Simulation summary

r²SCAN predicts that an In atom (neighbours O at 2.12, 2.14, 2.19, 2.20, 2.22 and 2.33 Å; nearest metal In at 3.16 Å; 4.0 Å from the defect) at an O vacancy (charge +1; the missing O was bonded to 2 Ga and 1 Zn; nearest metals Ga at 1.8 Å, Ga at 1.8 Å, Zn at 2.4 Å, Ga at 3.9 Å and In at 3.9 Å) in non-crystalline InGaZnO₄ (remark: a learned potential made the glass; this form is never the stable one in HSE06) has a s-orbital spin population in the atom's PAW sphere of -0.001 electrons, a p spin population ρ_p inside the atom's PAW sphere of 0.000 electrons and a d-projected spin population within the atomic PAW sphere of 0.000 electrons.